Calculated properties

| formula | space group | theory | formation enthalpy [eV per atom] |
|---|---|---|---|
| tetragonal Rh2TiSn | I4/mmm | SCAN | -0.83 |